Computed values

- amorphous SiO2 with 4.1 OH per nm², reaction O-H* + Ru(EtCp)2 → O-Ru(EtCp)* + EtCpH (Ru(EtCp)2 = bis(ethylcyclopentadienyl)ruthenium) at a full inhibitor layer of (3-aminopropyl)triethoxysilane (bound by APTES + H* → SiC7H18NO2* + C2H6O; 1.4 per nm²), 1.45 nm² cell: HSE06-D3(BJ)//r²SCAN+rVV10 (remark: not checked against measurements; an unconfirmed saddle; one patch of a glass that a learned potential made; the slab has a lower form) E_TS relative to the separated reactants 1.96 eV, activation energy from the adsorbed state 2.85 eV
- clean (0001) facet of Ru, reaction Hf(NMe2)4 → Hf(NMe2)3* + NMe2* (Hf(NMe2)4 = tetrakis(dimethylamido)hafnium) at a full inhibitor layer of 1-hexyne (bound by BuCCH → C6H9* + ½ H2; 6.3 per nm²), less one molecule per cell,, 1.57 nm² cell: optB88-vdW//r²SCAN+rVV10 (remark: not checked against measurements; from a constrained structure, not a true saddle) E_TS relative to the separated reactants 5.10 eV, activation energy from the adsorbed state 5.89 eV, inhibitor-induced shift in transition-state energy (inhibited minus uninhibited surface, each at its best site) 7.66 eV
- a-Si3N4 with 4.3 NH2/nm² and 4.3 NH/nm², reaction MeSO3H → O3SMe* + H* (by O-H scission, opening one of the surface's Si-N bonds; MeSO3H = methanesulfonic acid), 1.16 nm² cell: ωB97M-V//r²SCAN+rVV10 (remark: r2SCAN+rVV10 missed its lab check on barriers; a higher saddle may lie on the way; its edge-sharing tetrahedra may be unusually reactive; one patch of a glass that a learned potential made; the slab has a lower form) E_TS relative to the separated reactants -1.25 eV, largest step barrier relative to a minimum on the path 0.41 eV